First-principles data

Zn₇Ta₈VO₂₈ (#1)
functional: r2SCAN
shear modulus: 53 GPa
Young's modulus: 139 GPa

rock-salt LaSe (Fm-3m)
functional: r2SCAN
bulk modulus: 73 GPa
lab value: bulk modulus 74 GPa